Computed values

According to PBEsol ΔSCF on r2SCAN+rVV10 geometries, a C atom (bonded to O and Ru, and to 3 Mo of the surface) of intact adsorbed tricarbonyl(2,3-dimethylbutadiene)ruthenium on Mo(110)-(2×1) with 0.5 ML of O in threefold hollow sites (at a coverage of 0.89/nm²) (remark: not checked against measurements; at best metastable, as a reacted form is lower) has a C 1s core-level shift (work function of the adsorbate-free surface added) with respect to C bound to O and Ru in gaseous Ru(dmbd)(CO)3 of -2.97 eV.
At the r2SCAN+rVV10//rev-vdW-DF2 level, the conversion of adsorbed Ti(NH2)Cl3 and adsorbed hydrogen into adsorbed Ti(NH2)Cl2 and adsorbed HCl on N/Ti-terminated TiN(100) (remark: the same calculation in rev-vdW-DF2 missed its lab check; freeing the products takes more than this barrier; only an estimate, as no saddle converged; a reactant or product has no intact minimum) shows a reaction barrier referenced to the separately adsorbed reactants of 2.31 eV.
At the r2SCAN on HSE06 geometries level, a missing O atom complexed with substitutional P on the Si site in α-quartz O2Si (charge 0, spin 1/2, about C1 symmetry, nucleus: O with 1 Si at 1.62 Å and 1 P at 1.64 Å, 4.11 Å from the atom with the most spin) (remark: in a test radical the isotropic part was over 25% off the all-electron value) shows an isotropic part of the ¹⁷O hyperfine tensor of -97.2 MHz and an anisotropic ¹⁷O hyperfine coupling constant b (A∥ = a + 2b) of -16.1 MHz.
At the HSE06 on r2SCAN geometries level, Tl interstitial in a-InGaZnO4 (net charge +1, Fermi energy at midgap, cell average over ground-state sites) (remark: not checked against measurements; a learned potential made the glass; charge or spin leaves the guest in some cells; an electronic state is unsure) shows a solution energy relative to an isolated Tl atom of -2.40 eV.
According to HSE06-D3(BJ)//r2SCAN+rVV10, the reaction H* + H* → H2(g) (recombinative desorption) at neighbouring atoms of two dimers in one row (Si-H and Si-H) on otherwise clean Si0.75Ge0.25(001)-2x1 (2.41 nm² slab cell) (remark: r2SCAN+rVV10 missed its lab check on barriers; one random arrangement of the alloy) has a barrier height of 1.94 eV and an Eb,rev referenced to the adsorbed products of 0.33 eV.
According to transition-state theory on r2SCAN+rVV10, bis(ethylcyclopentadienyl)ruthenium adsorbed on a full inhibitor layer of methanethiol (bound by MeSH → CH3S* + ½ H2; 6.1 per nm²) on clean (111) facet of Cu (lateral cell area: 1.48 nm²) (remark: not checked against measurements; with estimated vibrations) has a kB T² d ln k_des/dT for molecular desorption at 250 °C of 0.64 eV, a log10 of the attempt frequency for molecular desorption in s⁻¹ at 250 °C of 18.2, a log10 of the molecular desorption rate constant in s⁻¹ at 150 °C of 10.6, a log10 of the molecular desorption rate constant in s⁻¹ at 250 °C of 12.1 and a log10 of the molecular desorption rate constant in s⁻¹ at 350 °C of 13.0.
According to r2SCAN on r2SCAN+rVV10 geometries, an N atom (bonded to 2 C and Si, and to Si of the surface; one of 2 alike) of intact adsorbed SiH2(NMe2)2 on pristine p(2×2)-reconstructed Si(100) with buckled dimers (at a coverage of 0.85/nm²) (remark: partly dissociated, with a bond stretched by over 18%) has a ground-state Bader charge of N of -1.55 e, a Bader charge on N in the core-hole state, including the charge of the hole of -1.36 e, an increase in the adsorbate's Bader electron population with the core hole (an overestimate of the charge transfer) of 0.39 and a highest minus lowest initial-state N 1s core-level shift (CLS) among like atoms of 0.20 eV.
According to r2SCAN+rVV10 with spin–orbit coupling, a vacancy of W in free-standing monolayer WSe2 (2H) under 2% biaxial compression (remark: such values missed their lab check) has an E(-2/-1) - E_VBM of 1.67 eV, an E_CBM - E(-2/-1) of -0.24 eV and an absolute (-1/-2) transition level (vacuum level = 0) of -3.36 eV.
At the rev-vdW-DF2 level, cyclic CH2CH2CH2CH2CH2 adsorbed on the Ru(0001) surface (remark: this method missed its lab check on binding energies) shows a harmonic free energy of adsorption at 10 Pa and 200 °C of 0.52 eV, a harmonic free energy of adsorption at 10 Pa and 300 °C of 0.76 eV and a harmonic free energy of adsorption at 10 Pa and 400 °C of 1.00 eV.
According to HSE06 on r2SCAN geometries, an O atom (neighbours Ga at 1.85 Å (which has 4 O), In at 2.18 Å (6 O), In at 2.26 Å (6 O), In at 2.64 Å (4 O); 2.97 Å from the defect) at an O vacancy (charge +1; the missing O was bonded to 2 In and 1 Ga; nearest metals In at 1.9 Å, In at 2.0 Å, Ga at 2.6 Å, Ga at 2.7 Å and In at 3.5 Å) in am-InGaZnO4 (remark: not checked against measurements; a learned potential made the glass) has a Fermi contact coupling A_iso of ¹⁷O of -39.4 MHz, a principal ¹⁷O hyperfine coupling constant of smallest magnitude of -32.2 MHz, an intermediate-magnitude principal value of the ¹⁷O hyperfine tensor of -32.3 MHz and a principal ¹⁷O hyperfine coupling constant of largest magnitude of -53.7 MHz.
According to r2SCAN meta-GGA, an O atom (bonded to 3 Zn; 3.62 Å from the defect) at interstitial H (charge -1; as a hydroxyl; nearest metals Ga at 2.3 Å, Zn at 2.4 Å, Zn at 2.7 Å, Zn at 2.8 Å and In at 3.0 Å) in amorphous mixed oxide of indium, gallium and zinc in the atomic proportions 1:3:6 (remark: such values missed their lab check; a learned potential made the glass; metals trap two of the electrons, and in HSE06 such forms are almost never as stable as charge +1) has a ¹⁷O NMR quadrupolar coupling parameter C_Q of 4.12 MHz and an electric field gradient asymmetry parameter of 0.20.
At the GGA-PBEsol level, rhombohedral Cu9S5 (structure optimized with r2SCAN) shows a resistivity–mean free path product for transport along a, constant-λ approximation of 24.2 ×10⁻¹⁶ Ω m², a ρλ along the c axis at constant λ of 60.9 ×10⁻¹⁶ Ω m² and a ρ0λ from the directionally averaged conductivity in the constant-mean-free-path approximation of 30.3 ×10⁻¹⁶ Ω m².
According to transition-state theory on r2SCAN+rVV10, a single Ge adatom on bare Ge(100), with buckled dimers (p(2×2)) (remark: this method missed its lab check on barriers; a lower route may have been missed; the prefactor is assumed, and may be tenfold off) has a hopping rate per path in the second easiest direction at 25 °C of 7.2e-06 s⁻¹, a hopping rate per path in the second easiest direction at 100 °C of 0.036 s⁻¹, a hopping rate per path in the second easiest direction at 250 °C of 660 s⁻¹ and a hopping rate per path in the second easiest direction at 400 °C of 160000 s⁻¹.
According to ωB97M-V//ωB97X-D3(BJ), gaseous Hf(NMe2)2(OEt) (name: bis(dimethylamido)(ethoxo)hafnium) has a Hf 5d AO contribution to the ionized MO (vertical ionization) of 58 %, a Hf 6s AO contribution to the ionized MO (vertical ionization) of 36 % and an RMS radius of the orbital vacated by vertical ionization of 1.8 Å.
According to r2SCAN+rVV10, an F atom (bonded to W, and to Al of the surface; F-W 2.18 Å, F-surface Al 1.80 Å; one of 2 alike) of intact adsorbed WF6 on NiAl(110) (clean surface) (at a coverage of 1.08/nm²) (remark: partly dissociated, with a bond stretched by over 18%; may be in another magnetic state; at best metastable, as a reacted form is lower) has a vertical offset Δz from the highest non-H atom of the pre-adsorption surface of 1.8 Å.
At the rev-vdW-DF2//r2SCAN+rVV10 level, HNMe2 adsorbed on chlorinated monoclinic HfO2(-111), with 2.3 terminal Cl and 6.9 bridging Cl per nm² (adsorbed without dissociation, 0.76/nm²) (remark: not checked against measurements) shows a binding energy to the surface (negative if bound) of -0.50 eV.
According to r2SCAN+rVV10, a vacuum-separated Hf0.5Zr0.5O2 (112) slab containing 8 cation planes and constructed from the tetragonal structure (space group P42/nmc) (indices based on a 3.6 × 3.6 × 5.2 Å unit cell, alternating Hf/Zr layers, 1 NH substituted for O per 37 Å² on each side) (remark: not checked against measurements) has a polymorph energy of the bulk from which the slab was cut, measured from the monoclinic (P21/c) bulk of 94.9 meV per cation.
According to r2SCAN+rVV10, the band of the Si-N stretch of N bonded to Hf and two Si (mixed with the Hf-N stretch of N bonded to Hf and two Si; skeletal bend at Si bonded to four N; one mode per cell) at the reacting site after the step Hf(NEtMe)4 → Hf(NEtMe)3* + NEtMe* on clean β-Si3N4(0001) slab (lateral cell size 1.5 nm²) (remark: such values missed their lab check in r2SCAN+rVV10; the product may have lower forms; less sure, as it couples to atoms that were held) has a harmonic wavenumber of 772 cm^-1 and a vibrational wavenumber in the harmonic approximation with hydrogen exchanged for deuterium of 772 cm^-1.
At the RPBE//r2SCAN+rVV10 level, the reaction In (adatom) + Ga (top layer) → In (top layer) + Ga (adatom) (an adatom's exchange into the top layer) on clean GaN (10-10) (1.32 nm² slab cell) (remark: not checked against measurements) shows a barrier height of 1.94 eV and a reverse activation energy of 1.03 eV.
According to PBE0-D3(BJ)//ωB97X-D3(BJ), the gas-phase dissociative electron attachment e⁻ + Ta(tBu)Cl4 → Ta(tBu)Cl3 + Cl⁻ (remark: not checked against measurements) has a thermochemical onset at 0 K of 0.15 eV.
At the r2SCAN meta-GGA level, a free-standing (110) nanofilm (thickness 0.94 nm) of cubic Ta [Im-3m, no. 229] (4-layer slab at 300 K, current in the [001] direction) (remark: not checked against measurements) shows a ballistic electrical conductance per unit width with a rigid -0.2 eV shift of the Fermi level of 22.1 G₀/nm, a ballistic electrical conductance per unit width with a rigid -0.1 eV shift of the Fermi level of 19.1 G₀/nm, a ballistic electrical conductance per unit width with a rigid +0.1 eV shift of the Fermi level of 18.3 G₀/nm and a ballistic electrical conductance per unit width with a rigid +0.2 eV shift of the Fermi level of 17.6 G₀/nm.
At the HSE06 hybrid DFT level, substitutional C on the Te site in 2H-MoTe2 [P63/mmc, no. 194] (remark: a further charge may be stable) shows a highest stable charge state of 0.00 e and a lowest thermodynamically stable charge state of -1 e.
At the r2SCAN+rVV10 with its own Born charges and ε∞ level, SrZrO3 crystallized in a perovskite lattice (coherent (111) film at -2% biaxial strain, one P21/c domain, pseudocubic axes a, b, c from shortest to longest, 0 K, strain held constant) (remark: not checked against measurements) shows a static dielectric constant ε0 in the a direction of 29.2, a static dielectric constant along b of 28.5 and a static permittivity εc of 28.5.
According to r2SCAN+rVV10, the reaction Si-O + HCl → Si-Cl + H-O of one molecule with one Si-O bond in porous OSG (SiCOH) with CH3/Si = 2/3 (Si27C18O45H54 cell) (at one typical 1.61 Å bond of the attacked SiO4 unit, leaving O shared by 2 Si with a bond angle of 149°, molecule adjacent prior to reaction) (remark: the glass is a bond-switching model) has a distance between the attacked Si and the leaving O of 1.61 Å, an interatomic distance from the attacked Si center to the Cl of the reacting molecule of 5.13 Å, a separation of the migrating hydrogen from the molecule-derived chlorine of 1.30 Å and a distance between the leaving-group oxygen and the transferring hydrogen of 4.82 Å.